r²SCAN with HSE06 band edges predicts that VPt on AlN(000-1) (remark: this method failed its lab check) has an electron barrier of 2.17 eV and a hole barrier of 3.44 eV.
r²SCAN with HSE06 band edges gives a ScIn3/InAlP2(001) stack (remark: this method failed its lab check) an electron barrier of 0.79 eV and a hole barrier of 1.44 eV.
r²SCAN+rVV10 with HSE06 band edges predicts that a rhombohedral Bi(0001)/orthorhombic Ag2SO4(001) Schottky contact (remark: this method failed a lab check: a barrier's change between two metals on one substrate) has an electron barrier of 1.16 eV and a hole barrier of 2.00 eV.
r2SCAN predicts that Ge in place of Si at the interface of WSi2(110) on Si(111) (1.95×10¹⁴ per cm²) (remark: an idealized interface; this method failed its lab check) has an electron barrier of 0.30 eV and a hole barrier of 0.48 eV.
r²SCAN with HSE06 band edges gives a Pd3Sn/AlN(000-1) stack (remark: this method failed its lab check) an electron barrier of 3.60 eV and a hole barrier of 2.01 eV.
r²SCAN+rVV10 with HSE06 band edges gives a tetragonal WSi2(110)/α-BaCu2S2(001) Schottky contact (remark: this method failed a lab check: a barrier's change between two metals on one substrate) an electron barrier of 1.38 eV and a hole barrier of 0.65 eV.
r²SCAN+rVV10 with HSE06 band edges predicts that an orthorhombic TiSi(001)/hexagonal WS2(0001) Schottky contact (remark: this method failed a lab check: a barrier's change between two metals on one substrate) has an electron barrier of 0.40 eV and a hole barrier of 1.10 eV.
r²SCAN+rVV10 with HSE06 band edges gives Fm-3m Cu(110) on Pnma SrGd2O4(001) (remark: this method failed a lab check: a barrier's change between two metals on one substrate; 4f levels left out) an electron barrier of 1.71 eV and a hole barrier of 3.37 eV.